Computed values

Al2Ge (I4/mmm); DFT (r2SCAN); net magnetic moment μ 0.00 μ_B/atom
LaZnO2 (P4/nmm); DFT (r2SCAN); net magnetic moment μ 0.00 μ_B/atom
Zn2ZrTiTe6 (C2/m); r2SCAN+rVV10 (remark: the magnetic order is undecided); net magnetic moment μ 0.00 μ_B/atom
Na3Mn2P3 (Pmma); DFT (r2SCAN); net magnetic moment μ 0.00 μ_B/atom
Ru7Si8 (R3); DFT (r2SCAN); net magnetic moment μ 0.00 μ_B/atom
SrMgPF (P4/nmm); r2SCAN+rVV10; net magnetic moment μ 0.00 μ_B/atom
Ba3Sc2P4 (Pnma); DFT (r2SCAN); net magnetic moment μ 0.00 μ_B/atom
IrWO5 (P21/c); r2SCAN+rVV10; net magnetic moment μ 0.00 μ_B/atom
V4SiO10 (P42/m); r2SCAN+U; net magnetic moment μ 0.00 μ_B/atom
Sc4Ni2In3Si (I4/mmm); DFT (r2SCAN); net magnetic moment μ 0.00 μ_B/atom
VPd6Ag (Fm-3m); DFT (r2SCAN); net magnetic moment μ 0.21 μ_B/atom
ZnMo4O8 (C2); r2SCAN+U; net magnetic moment μ 0.00 μ_B/atom
Sr5Sn2Ge (I4/mcm); DFT (r2SCAN) (remark: the magnetic order is undecided); net magnetic moment μ 0.02 μ_B/atom
SrBiFe3O7 (P21); r2SCAN+U; net magnetic moment μ 0.00 μ_B/atom
Zr2SiN4 (Pmma); DFT (r2SCAN); net magnetic moment μ 0.00 μ_B/atom
spinel Sn3N4 (Fd-3m); DFT (r2SCAN); net magnetic moment μ 0.00 μ_B/atom
DyZr3N2 (Amm2); DFT (r2SCAN) (remark: 4f moments left out); net magnetic moment μ 0.00 μ_B/atom
GeReO4 (C2/m); DFT (r2SCAN); net magnetic moment μ 0.00 μ_B/atom
ordered Mg0.5Zn0.5S (I-42d); DFT (r2SCAN); net magnetic moment μ 0.00 μ_B/atom
Mn3Fe4Pd (Fmmm); DFT (r2SCAN); net magnetic moment μ 2.84 μ_B/atom
Sc3InSe6 (C2/c); r2SCAN+rVV10; net magnetic moment μ 0.00 μ_B/atom
LiVSiO4 (Cmcm); DFT (r2SCAN); net magnetic moment μ 0.00 μ_B/atom
Mn2CrSbS6 (I212121); r2SCAN+rVV10 (remark: the magnetic order is undecided); net magnetic moment μ 0.30 μ_B/atom
AlB3C3 (P21/c); DFT (r2SCAN); net magnetic moment μ 0.00 μ_B/atom